Computed values

compound	space group	method	result
Hf6RhSe2	P-62m	DFT-r2SCAN	V/N 19.2 Å3/atom
RbLi2Mg2F7	I4/mmm	DFT-r2SCAN	conduction-band density-of-states effective mass 0.56 m₀; CB effective density of states at 300 K 1e+19 per cm³; spacing of the two lowest CBs 1.86 eV; hole effective mass mh* 3.5 m₀; effective hole mass for density of states calculations 7.4 m₀; Nv at 300 K 5e+20 per cm³
FeCoIrGa	F-43m	DFT-r2SCAN	real permittivity ε′ at 633 nm 16; Im(ε) at 633 nm 31
Er2YbSe4	Pnma	r2SCAN+rVV10	5d-projected local density of states at the Fermi level per eV per erbium atom 0.009; 5d-projected local density of states at the Fermi level per eV per ytterbium atom 0.007; 4f-projected local density of states at the Fermi level per eV per ytterbium atom 2.44; 4p-projected local density of states at the Fermi level per eV per selenium atom 0.004